Computed values

BaSc7As4S4 (Pmmm) was studied in r2SCAN, where its formation energy from the elements equals -1.84 eV atom⁻¹.